formula & symmetry & case & theory & result \\
\hline
tetragonal Mg2Cu5 & I4/mmm, #139 & biaxial ε_∥ = +1.5%, (001) plane & DFT (PBE) & lattice constant a 3.114 angstrom; c lattice constant 20.46 angstrom; density 6.135 g/cm^3; average distance from each atom to its closest neighbor 2.615 angstrom; minimum distance from Mg to its nearest neighbors 2.718 angstrom; longest Mg–X distance (X = first-shell neighbor) 3.210 angstrom \\
rhombohedral CdZn3S2Se2 & R3m, #160 & biaxial ε_∥ = +2.4%, (11-20) plane & r2SCAN meta-GGA & lattice constant a 4.042 angstrom; c lattice constant 40.23 angstrom; density 4.745 g/cm^3; average distance from each atom to its closest neighbor 2.419 angstrom; minimum distance from S to its nearest neighbors 2.356 angstrom; longest S–X distance (X = first-shell neighbor) 2.530 angstrom \\